DFT results

tetragonal PtBi2 in I4/mmm, #139, +2% biaxial strain in the (001) plane by PBE+D3(BJ) → lattice constant a 3.462 Å, lattice constant c 12.32 Å, density 13.79 g/cm³, mean distance to the nearest neighbour 2.981 Å, shortest distance from Bi to its first shell of neighbours 2.981 Å, longest distance from Bi to its first shell of neighbours 2.981 Å; vs lab value: unstrained PtBi2 (pyrite, Pa-3): density = 13.526 g/cm³ (298 K)
orthorhombic AlBAs2 in I2_12_12_1, #24, -2% uniaxial strain along [001] by r2SCAN → lattice constant a 5.281 Å, lattice constant b 5.386 Å, lattice constant c 20.04 Å, density 4.373 g/cm³, mean distance to the nearest neighbour 2.195 Å, shortest distance from As to its first shell of neighbours 2.116 Å
tetragonal NaHo4Co10P10 in I4/m, #87 by PBE → lattice constant a 8.559 Å, lattice constant c 9.353 Å
orthorhombic Ta2Nb2VN5 in Imm2, #44 by PBEsol → lattice constant a 3.050 Å, lattice constant b 4.306 Å, lattice constant c 15.49 Å, density 10.92 g/cm³, mean distance to the nearest neighbour 2.123 Å, shortest distance from V to its first shell of neighbours 2.017 Å